Computed values

At the r²SCAN level, a Ga atom (bonded to 5 O; 3.99 Å from the defect) at interstitial H (charge -1; as a hydroxyl; nearest metals Ga at 2.5 Å, In at 2.7 Å, In at 2.9 Å, In at 2.9 Å and In at 3.0 Å) in a-InGaZnO (In:Ga:Zn = 3:2:1) (remark: not checked against measurements; a learned potential made the glass; it may ionize in a larger cell; metals trap two of the electrons, and in HSE06 such forms are almost never as stable as charge +1; includes a lasting rearrangement of the glass; without the cell's charged background, about 0.2 eV higher per unit of positive charge; with the core hole its sign may differ) shows an initial-state Ga 1s binding-energy shift (relative to its element's mean in the defect-free film) of 0.03 eV and an initial-state Ga 1s binding-energy shift (relative to the same atom without the defect) of -0.07 eV.
At the r²SCAN level, a Ga atom (with a share of the trapped electrons; neighbours O at 1.87, 1.94 and 1.95 Å; nearest metal Ga at 2.46 Å; 1.35 Å from the defect) at an O vacancy (charge 0; the missing O was bonded to 3 Ga; nearest metals Ga at 1.4 Å, Ga at 1.7 Å, Ga at 2.0 Å, Ga at 3.3 Å and Ga at 3.7 Å) in a-InGaZnO (In:Ga:Zn = 1:4:1) (remark: not checked against measurements; a learned potential made the glass; includes a lasting rearrangement of the glass; with the core hole its sign may differ) shows an initial-state Ga 1s binding-energy shift (relative to its element's mean in the defect-free film) of 0.30 eV and an initial-state Ga 1s binding-energy shift (relative to the same atom without the defect) of 0.41 eV.